RPBE on r²SCAN geometries predicts that Ca migration by the vacancy mechanism in NbN [P-6m2] (on Nb's site, paired with a vacancy of Nb) (remark: the same calculation in r2SCAN missed its lab check; a structure wasn't relaxed in its final electronic state) has an activation energy of diffusion at a fixed vacancy concentration of 2.18 eV. PBEsol on r²SCAN geometries predicts that Ca migration by the vacancy mechanism in HfC [Fm-3m] (on Hf's site, paired with a vacancy of Hf) (remark: the same calculation in r2SCAN missed its lab check; an upper bound; a lower path may be missing) has an activation energy of diffusion at a fixed vacancy concentration of 3.57 eV. r2SCAN gives platinum diffusion via vacancies in ZrSi₂ [Cmcm] (on Zr's site, paired with a vacancy of Zr, axes c < a < b) (remark: this method missed its lab check) an activation energy of diffusion at a fixed vacancy concentration of 3.34 eV. PBEsol on r²SCAN geometries gives Zr migration by the vacancy mechanism in RuAl [Pm-3m] (starting from Zr on Ru's site and a vacancy of Ru, whose lowest pair has Zr moved to Al's site) (remark: the same calculation in r2SCAN missed its lab check; an upper bound) an activation energy of diffusion at a fixed vacancy concentration of 2.20 eV. PBEsol on r²SCAN geometries gives palladium diffusion via vacancies in Mo₃Si [Pm3̄n] (on Mo's site, paired with a vacancy of Mo) (remark: the same calculation in r2SCAN missed its lab check; an upper bound) an activation energy of diffusion at a fixed vacancy concentration of 1.94 eV. RPBE on r²SCAN geometries predicts that tantalum diffusion via vacancies in AlRh [Pm3̄m] (on Rh's site, paired with a vacancy of Rh) (remark: the same calculation in r2SCAN missed its lab check; an upper bound) has an activation energy of diffusion at a fixed vacancy concentration of 3.11 eV. optB86b-vdW on r²SCAN geometries gives silver diffusion via vacancies in VN [P6̄m2] (on V's site, paired with a vacancy of V) (remark: the same calculation in r2SCAN missed its lab check; a structure wasn't relaxed in its final electronic state) an activation energy of diffusion at a fixed vacancy concentration of 2.34 eV. PBEsol on r²SCAN geometries gives hafnium diffusion via vacancies in NbB₂ [P6/mmm] (on Nb's site, paired with a vacancy of Nb) (remark: the same calculation in r2SCAN missed its lab check) an activation energy of diffusion at a fixed vacancy concentration of 6.46 eV. optB86b-vdW on r²SCAN geometries gives niobium diffusion via vacancies in AlIr [Pm3̄m] (on Al's site, paired with a vacancy of Al) (remark: the same calculation in r2SCAN missed its lab check; may not be converged with the cell's size) an activation energy of diffusion at a fixed vacancy concentration of 3.12 eV. r2SCAN predicts that zirconium diffusion via vacancies in Al₃Ni₂ [P3̄m1] (on Al's site, paired with a vacancy of Al) (remark: this method missed its lab check; an upper bound) has an activation energy of diffusion at a fixed vacancy concentration of 0.60 eV. r2SCAN predicts that lithium diffusion via vacancies in Mo₂C [Pbcn] (on Mo's site, paired with a vacancy of Mo, axes a < c < b) (remark: this method missed its lab check) has an activation energy of diffusion at a fixed vacancy concentration of 2.61 eV. optB86b-vdW on r²SCAN geometries gives gold diffusion via vacancies in Nb₄N₃ [I4/mmm] (on Nb's site, paired with a vacancy of Nb) (remark: the same calculation in r2SCAN missed its lab check) an activation energy of diffusion at a fixed vacancy concentration of 3.05 eV. RPBE on r²SCAN geometries gives vacancy-mediated iron diffusion on the nitrogen sublattice in AlTiN₂ [I4₁/amd] (an ordered alloy) (remark: the same calculation in r2SCAN missed its lab check; a lower path may be missing) an activation energy of diffusion at a fixed vacancy concentration of 2.04 eV. RPBE on r²SCAN geometries gives titanium diffusion via vacancies in AlMo₃ [Pm3̄n] (on Mo's site, paired with a vacancy of Mo) (remark: the same calculation in r2SCAN missed its lab check; an upper bound) an activation energy of diffusion at a fixed vacancy concentration of 3.19 eV. optB86b-vdW on r²SCAN geometries gives Rh migration by the vacancy mechanism in Ta2C [P-3m1] (on Ta's site, paired with a vacancy of Ta) (remark: the same calculation in r2SCAN missed its lab check) an activation energy of diffusion at a fixed vacancy concentration of 2.52 eV. r2SCAN predicts that beryllium diffusion via vacancies in TaC [Fm3̄m] (on Ta's site, paired with a vacancy of Ta) (remark: this method missed its lab check; the lowest pair isn't fully relaxed) has an activation energy of diffusion at a fixed vacancy concentration of 4.22 eV. PBEsol on r²SCAN geometries predicts that vacancy-mediated scandium diffusion on the titanium sublattice in Ti₂CN [I4₁/amd] (an ordered alloy) (remark: the same calculation in r2SCAN missed its lab check) has an activation energy of diffusion at a fixed vacancy concentration of 4.62 eV. RPBE on r²SCAN geometries predicts that Cu migration by the vacancy mechanism in Ru2Al3 [I4/mmm] (on Ru's site, paired with a vacancy of Ru) (remark: the same calculation in r2SCAN missed its lab check; an upper bound) has an activation energy of diffusion at a fixed vacancy concentration of 2.75 eV. r2SCAN gives iridium diffusion via vacancies in MoP [P6̄m2] (on Mo's site, paired with a vacancy of Mo) (remark: this method missed its lab check; a structure wasn't relaxed in its final electronic state; a saddle isn't fully relaxed; an upper bound) an activation energy of diffusion at a fixed vacancy concentration of 3.57 eV. RPBE on r²SCAN geometries predicts that Cr migration by the vacancy mechanism in Nb2N [P-31m] (on Nb's site, paired with a vacancy of Nb) (remark: the same calculation in r2SCAN missed its lab check) has an activation energy of diffusion at a fixed vacancy concentration of 2.39 eV. RPBE on r²SCAN geometries gives Zr migration by the vacancy mechanism in V2N [P-31m] (on V's site, paired with a vacancy of V) (remark: the same calculation in r2SCAN missed its lab check) an activation energy of diffusion at a fixed vacancy concentration of 2.26 eV. r2SCAN gives sodium diffusion via vacancies in Ni₃Si [Pm3̄m] (on Ni's site, paired with a vacancy of Ni) (remark: this method missed its lab check; an upper bound) an activation energy of diffusion at a fixed vacancy concentration of 0.84 eV. RPBE on r²SCAN geometries predicts that iron diffusion via vacancies in NiSi₂ [Fm3̄m] (on Ni's site, paired with a vacancy of Ni) (remark: the same calculation in r2SCAN missed its lab check) has an activation energy of diffusion at a fixed vacancy concentration of 3.90 eV. RPBE on r²SCAN geometries gives Ga migration by the vacancy mechanism in OsAl [Pm-3m] (on Al's site, paired with a vacancy of Al) (remark: the same calculation in r2SCAN missed its lab check; an upper bound) an activation energy of diffusion at a fixed vacancy concentration of 3.40 eV. r2SCAN predicts that lanthanum diffusion via vacancies in NiSi [Pnma] (on Si's site, paired with a vacancy of Si, axes b < a < c) (remark: this method missed its lab check; may not be converged with the cell's size; an upper bound) has an activation energy of diffusion at a fixed vacancy concentration of -0.50 eV. PBEsol on r²SCAN geometries gives Os migration by the vacancy mechanism in Ti2AlN [P63/mmc] (on Al's site, paired with a vacancy of Al) (remark: the same calculation in r2SCAN missed its lab check) an activation energy of diffusion at a fixed vacancy concentration of 1.00 eV. RPBE on r²SCAN geometries gives indium diffusion via vacancies in RuSi [Pm3̄m] (on Ru's site, paired with a vacancy of Ru) (remark: the same calculation in r2SCAN missed its lab check; may not be converged with the cell's size) an activation energy of diffusion at a fixed vacancy concentration of 2.74 eV. r2SCAN predicts that osmium diffusion via vacancies in Pd₂Si [P6̄2m] (on Pd's site, paired with a vacancy of Pd) (remark: this method missed its lab check) has an activation energy of diffusion at a fixed vacancy concentration of 1.36 eV. PBEsol on r²SCAN geometries gives Li migration by the vacancy mechanism in ScAl [Pm-3m] (on Al's site, paired with a vacancy of Al) (remark: the same calculation in r2SCAN missed its lab check; the whole cell distorts, so it may depend on the cell's size; an upper bound) an activation energy of diffusion at a fixed vacancy concentration of 2.80 eV. r2SCAN gives Nb migration by the vacancy mechanism in Ti2AlC [P63/mmc] (on Al's site, paired with a vacancy of Al) (remark: this method missed its lab check; an upper bound) an activation energy of diffusion at a fixed vacancy concentration of 0.65 eV.